Calculated properties

| Compound | Symmetry | Case | Functional | Remark | Result |
|---|---|---|---|---|---|
| wurtzite AlN | - | nearest-neighbor H_i–Ti_Al pair, charge -1, spin 1/2, about Cs symmetry, nucleus: Al with 4 N at 1.85 to 1.91 Å, 3.22 Å from the atom with the most spin | r²SCAN on HSE06 geometries | - | quadrupole coupling eQVzz/h of ²⁷Al -4.10 MHz; net spin on the atom (in its Voronoi cell) 0.006 electrons |
| ordered Hf0.5Zr0.5O2 | Pc | nearest-neighbor W_Hf–F_O pair, polar orthorhombic phase, Hf and Zr in alternate (001) planes, charge 0, spin 3/2, on the O site with 2 Hf and 1 Zr at a mean 2.11 Å, about C1 symmetry, nucleus: Zr with 7 O at 2.04 to 2.29 Å, 3.42 Å from the atom with the most spin | PBEsol on HSE06 geometries | not checked against measurements | quadrupole coupling eQVzz/h of ⁹¹Zr 17.9 MHz |
| sulfur-doped In2O3 (Ia-3) containing 9.5×10²⁰ cm⁻³ of substitutional S_O (2.08% of that sublattice) | - | periodically doped with neutral impurities, r2SCAN cell parameters from before doping, excluding SOC | TASK on r²SCAN geometries | not checked against measurements | dopant scattering potential for electrons (rms matrix element times cell volume, between states 0.62 Å⁻¹ apart and 1.21 eV from the band edge) 33 eV Å³ |
| amorphous ZrF4 | - | reaction ZrI3* + F* + HI(g) → ZrI4* + HF(g) at a top Zr atom (originally bonded to 6 F), 1.39 nm² cell | r²SCAN+rVV10 | not checked against measurements; one site of one small amorphous model | reaction energy of the ligand's uptake 0.95 eV |
| In-Ga-Zn oxide (amorphous, 5:1:6 metal atomic ratio) | - | Zn atom (bonded to 4 O; 3.77 Å from the defect) at an O vacancy holding one H (charge -1; as H on metal; the missing O was bonded to 2 In and 1 Ga; nearest metals Ga at 1.6 Å, In at 1.7 Å, In at 2.4 Å, Zn at 3.3 Å and Zn at 3.7 Å) | DFT-r2SCAN | such values missed their lab check; a learned potential made the glass; it may ionize in a larger cell; metals trap two of the electrons, and in HSE06 such forms are almost never as stable as charge +1 | quadrupole coupling C_Q of ⁶⁷Zn 20.8 MHz; field-gradient asymmetry η 0.46 |
| the reaction Ni(EtCp)2* → Ni(cyclo[C(CHCH3)CHCHCHCH])(EtCp)* + H* on Ni/Si-terminated NiSi(111) precovered with 3.9 CH3 per nm² | - | 1.54 nm² cell | harmonic transition-state theory on r²SCAN+rVV10//rev-vdW-DF2 | the same calculation in rev-vdW-DF2 missed its lab check on clean surfaces' barriers; any barrier to entering the layer is left out; may be too fast, as any rise to the separated fragments isn't counted | log10 of the reaction probability per collision from the gas (300 °C, if the layer doesn't block it) -3.3 |
| amorphous gallium-zinc oxide (1:2 Ga:Zn) | - | O atom (bonded to 1 Ga and 3 Zn; 3.15 Å from the defect) (the lower in coupling of 2 such) at an O vacancy (charge 0; the missing O was bonded to 1 Ga and 3 Zn; nearest metals Zn at 1.4 Å, Zn at 1.8 Å, Zn at 1.8 Å, Ga at 3.2 Å and Zn at 3.2 Å) | HSE06 on r²SCAN geometries | such values missed their lab check; a learned potential made the glass; includes a lasting rearrangement of the glass; the sign means little, as η is near 1 | quadrupole coupling C_Q of ¹⁷O -2.92 MHz |
| Si(100)-(2×1), with one Cl on each dimer atom | - | C atom (in C4H12O4Ti; bonded to 3 H and O; one of 4 alike) of reacted Ti(OMe)4 (turned into C4H12ClO4Ti (with Cl from the slab, on Si)), coverage 0.85 per nm² | HSE06 ΔSCF on r²SCAN+rVV10 geometries | its lab check passed, but had no case like this; other products may be lower | core-level C 1s binding energy (from the vacuum level of the adsorbate-free surface, calibrated to one measured line) 291.87 eV |
| Al2O3 on the As-terminated In0.5Ga0.5As(001) surface | - | O atom (bonded to 3 Al at 1.84 to 1.89 Å; 2.5 Å from the defect's centre; 3.4 Å into the amorphous Al2O3 from the interface) at an O vacancy (charge 0; 1.0 Å into the amorphous Al2O3 from the interface) in a stack | HSE06 ΔSCF | atoms' shifts narrowly missed their lab check; one small model of the interface; the alloy is an ordered stand-in; includes a wider rearrangement of the stack | core-level O 1s binding-energy shift (relative to the mean line inside the amorphous Al2O3 without the defect) 0.28 eV |
| a-In2O3 | - | O atom (neighbours In at 2.01 Å (which has 6 O), In at 2.10 Å (5 O), In at 2.14 Å (6 O)), quenched sample no. 5, free of defects, convolved with a 1 eV broadening function, energies calibrated on the observed peak of ZnO | LAK with a full core hole on r²SCAN geometries | not checked against measurements; a learned potential made the glass | peak cross-section of the O K-edge absorption (1st of 2 peaks) 0.95 Mb; peak cross-section of the O K-edge absorption (2nd of 2 peaks) 0.80 Mb |
| clean (110) surface of molybdenum | - | C atom (bonded to H, 2 C and Mg, and to Mo of the surface; one of 2 alike) of intact adsorbed MgCp2, coverage = 0.89/nm2 | PBEsol ΔSCF on r²SCAN+rVV10 geometries | not checked against measurements; partly dissociated, with a bond stretched by over 18% | core-level C 1s binding-energy shift (relative to C bonded to H, 2 C and Mg in gaseous MgCp2, after adding the adsorbate-free surface's work function) -0.92 eV |
| gaseous LaOCl | - | name: chlorooxolanthanum | binary-encounter-Bethe (BEB) theory on G0W0 levels//ωB97X-D3(BJ) | not checked against measurements | peak total electron-impact ionization cross section 12.2 Å²; electron energy at the peak of the ionization cross section 68 eV |
| SiO2(101) (α-cristobalite, 4.9 single silanols/nm²) | - | band of the Ta-O stretch of OH bonded to Ta (the lower in wavenumber of 2 such; one mode per cell) at the reacting site before the step Ta-O-H* + HfCl4 → Ta-O-HfCl3* + HCl (earlier: TaCl5 binds at O-H and loses Cl as HCl, then H2O replaces the grafted group's Cl with OH, releasing HCl (four times)), supercell cross-section 1.6 nm² | DFT-PBEsol | such values missed their lab check in r2SCAN+rVV10 | harmonic wavenumber 577 cm-1 |
| β-Ga2O3 | C2/m | S on O's site next to Zn on Ga's site, charge 0, spin 1/2, on the Ga site with 4 O at a mean 1.84 Å and the O site with 3 Ga at a mean 1.91 Å, about Cs symmetry, nucleus: Ga with 5 O at 1.94 to 2.12 Å and 1 S at 2.32 Å, 2.32 Å from the atom with the most spin, mean of 2 alike | r²SCAN on HSE06 geometries | this charge is never the stable one; the isotropic part lacks core polarization; in a test radical the isotropic part was over 25% off the all-electron value | isotropic ⁶⁹Ga hyperfine coupling a -54.0 MHz; axial ⁶⁹Ga hyperfine coupling b (A∥ = a + 2b) -1.14 MHz |
| amorphous indium-zinc oxide (2:1 In:Zn) | - | In atom (neighbours O at 2.07, 2.07, 2.12 and 2.17 Å; H at 1.88 Å; nearest metal In at 3.14 Å; 1.88 Å from the defect) at an O vacancy holding one H (charge +1; as H on metal; the missing O was bonded to 3 In; nearest metals In at 2.1 Å, In at 2.2 Å, In at 2.5 Å, Zn at 3.1 Å and Zn at 3.1 Å) | DFT-r2SCAN | such values missed their lab check, which had only other elements; a learned potential made the glass | quadrupole coupling C_Q of ¹¹⁵In 166 MHz; field-gradient asymmetry η 0.17 |
| H-terminated Si0.25Ge0.75(001)-(2×1) apart from the reaction site | - | reaction Cl* + H* → HCl(g) (recombinative desorption) at neighbouring atoms of two dimers in one row (Si-Cl and Si-H), periodic surface cell, 2.51 nm² | r²SCAN+rVV10 | not checked against measurements; one random arrangement of the alloy | reaction energy (to the separated products) 3.19 eV; reaction energy (to the adsorbed products, before desorption) 2.97 eV; desorption energy of the gaseous product 0.22 eV |
| B1 PbS | - | Mo_Pb | DFT-HSE06 | this charge state isn't settled | distance from the Mo atom to its nearest neighbour, S (charge +1) 2.54 Å; displacement of the Mo atom from the lattice site (charge +1) 0.03 Å |
| amorphous gallium-zinc oxide (1:1 Ga:Zn) | - | Zn atom (bonded to 5 O; to 4 O without the defect; 2.72 Å from the defect) at interstitial H (charge -1; as a hydroxyl; nearest metals Zn at 2.4 Å, Ga at 2.5 Å, Ga at 2.6 Å, Zn at 2.7 Å and Ga at 3.0 Å) | HSE06 on r²SCAN geometries | such values missed their lab check; a learned potential made the glass; metals trap two of the electrons; includes a lasting rearrangement of the glass; the sign means little, as η is near 1 | quadrupole coupling C_Q of ⁶⁷Zn -7.7 MHz |
| baddeleyite (ZrO2) | - | nearest-neighbor Ga_Zr–F_O pair, charge +1, spin 1/2, on the O site with 3 Zr at a mean 2.09 Å, about C1 symmetry, nucleus: Ga with 5 O at 1.90 to 2.12 Å, part of the defect, 2.12 Å from the atom with the most spin | DFT-HSE06 | a lower, rearranged state exists; the isotropic part lacks core polarization | principal ⁶⁹Ga hyperfine value (smallest in size) -51.2 MHz; principal ⁶⁹Ga hyperfine value (middle in size) -52.3 MHz; principal ⁶⁹Ga hyperfine value (largest in size) -54.2 MHz |
| gaseous MnCp(CO)(NCMe)⁺ | - | sextet, cation of: (acetonitrile)(carbonyl)(cyclopentadienyl)manganese | r²SCAN-D4//ωB97X-D3(BJ) | a ground state's spin is unsure | electronic energy of the quartet relative to the sextet -0.21 eV |
| amorphous gallium-zinc oxide (5:1 Ga:Zn) | - | H atom (of a hydroxyl; nearest O at 1.089 and 1.32 Å; its O has Ga at 1.82 Å (which has 4 O), Ga at 1.85 Å (4 O)) at an O vacancy with two H 2.7 and 4.2 Å away (charge +2; as one H on metal and a hydroxyl; the missing O was bonded to 3 Ga; the metals nearest to the vacant site are Ga at 2.0 Å, Ga at 2.1 Å, Ga at 2.4 Å, Ga at 2.8 Å and Ga at 3.4 Å) | LAK on r²SCAN geometries | such values missed their lab check, which had only other elements; a learned potential made the glass | quadrupole coupling C_Q of ²H 0.070 MHz; field-gradient asymmetry η 0.36 |
| WS2 | - | recoil event initiated on the sulfur sublattice, 2H, 3-fold W-coordinated PKA, 150 atoms, T = 0 K, r2SCAN+rVV10 lattice constants, PKA direction [-0.11 -0.89 1 -0.55] at 104° to a bond, impact parameter 1.1 Å on the S atom 4.7 Å ahead, one run, E_PKA = 15.7 eV | r²SCAN molecular dynamics | - | time of the highest potential energy 108.1 fs; distance of the struck atom from its site (at the highest potential energy) 4.23 Å; closest S-S approach in the cell 1.74 Å; closest S-W approach in the cell 1.98 Å; closest W-W approach in the cell 2.93 Å |
| In dangling bond with two As and one O back bonds near the interface between Al2O3 and In-terminated InAs(001) | - | 0.7 Å into the InAs from interface 2, the lower cation-terminated (001) face of InAs against Al2O3, total charge 0, reaction: In• + H2O → In-OH + H | HISS | one path at one site in one model; the released atom ends up bonded, not free; an end point may not be fully relaxed; the products have a lower arrangement; not checked against measurements | energy of the final state relative to the neutral dangling bond alone and H2O in the gas 1.83 eV |
| Al2SiO5 on GaN(0001) | - | Ga atom (bonded to 3 N at 1.87 to 1.89 Å; 0.0 Å from the defect's centre; 1.2 Å into the GaN from the interface at the Ga face (0001) of GaN) at a Ga dangling bond (backed by three N) (charge +1; 1.2 Å into the GaN from the interface at the Ga face (0001) of GaN) in a stack | PBEsol ΔSCF on HSE06 geometries | atoms' shifts narrowly missed their lab check; one small model of the interface | core-level Ga 2p binding-energy shift (relative to the mean line inside the GaN without the defect) 1.38 eV; initial-state part of the Ga 2p shift (relative to the mean line inside the GaN without the defect) 1.38 eV; final-state (screening) part of the Ga 2p shift (relative to the mean line inside the GaN without the defect) 0.00 eV |
| O vacancy close to the Si(001)/Si4O5N2 interface | - | interface 1, depth 4.7 Å into a-Si4O5N2, 2 silicon neighbors | HISS | one site in one model; the defect moves or rebonds away from this site; its rebonding leaves an atom further out short of a bond; the same calculation in HSE06 missed its lab check | transition level above valence band of Si (+1/0) 0.73 eV |
| Si2N2O | Cmc21 | vanadium (V, which isn't a vacancy) on Si's site, net spin 1 μB at charge 0 and 2 μB at charge -1 | DFT-HSE06 | such values missed their lab check | emission width at 0 K (electron capture at charge 0) 0.61 eV; emission width at 0 K (hole capture at charge -1) 0.61 eV |
| V_O near the SiO2/Al0.25Ga0.75N interface on the polar faces of Al0.25Ga0.75N | - | amorphous SiO2 on Al0.25Ga0.75N(0001) (metal polarity), interface 1, 1.0 Å into the SiO2, site with 1 bonds to Al and 1 to Si | HISS | one site in one model; shallow levels aren't counted; includes a wider rearrangement of the stack | stable charge with the Fermi level at the VBM of Al0.25Ga0.75N 2 e; stable charge with the Fermi level at the CBM of Al0.25Ga0.75N -2 e |
| MgZnO2 | Pmc21 | B on O's site, an ordered alloy, on the 2a site with 2 Mg + 2 Zn neighbours at a mean 1.98 Å | DD-RSH-CAM | the host's gap may be too wide | transition level above valence band (+3/+1) 4.17 eV; transition level below conduction band (+3/+1) 1.56 eV; transition level above valence band (+1/-1) 5.58 eV; transition level below conduction band (+1/-1) 0.15 eV |
| decomposition of adsorbed Al(CH3CH(CH2)CH3)(acac) to adsorbed Al(acac) and CH3CH(CH2)CH3 fragments on RuAl(110) with Al/Ru termination | - | acac: acetylacetonate | RPBE//rev-vdW-DF2 | - | activation barrier from the adsorbed reactant 0.55 eV |
| the reaction Ru(CH2CHCH2)2(cod)* + O* → Ru(CH2CHCH2)(CH2CCH2)(cod)* + OH* on Ru(0001) precovered with 7.5 O per nm² | - | 1.59 nm² cell, cod: 1,5-cyclooctadiene | RPBE//rev-vdW-DF2 | - | activation barrier from the separately adsorbed reactants 1.65 eV |
| bilayer model 2 of a-SiO2 on top of a-InGaZnO4 | - | Si atom (bonded to 4 O at 1.58 to 1.72 Å; 2.9 Å from the defect's centre; 1.3 Å into the amorphous SiO2 from the interface) at an O vacancy (charge +2; 2.9 Å into the amorphous SiO2 from the interface) in a stack | r²SCAN ΔSCF on HSE06 geometries | atoms' shifts narrowly missed their lab check; one small model of the interface; includes a wider rearrangement of the stack; atoms move off their sites; the frozen core made Si's shifts 12% too large in test molecules; not converged with the cell's size | core-level Si 2p binding-energy shift (relative to the mean line inside the amorphous SiO2 without the defect) 1.18 eV |
| outward diffusion of Cl at the Co/Si-terminated CoSi2(110) surface | - | 1.2 Cl atoms/nm², from its most stable site 2.15 to 4.3 Å deep to that up to 2.15 Å deep | rev-vdW-DF2 | not checked against measurements; metastable, as a structure with a displaced host atom lies over 1 eV lower; a lower route may have been missed; the saddle leads to a state with a displaced host atom; not the effective barrier, as the route passes a lower minimum that would trap the atom | energy of the saddle point relative to the starting site (without zero-point energy) 0.49 eV |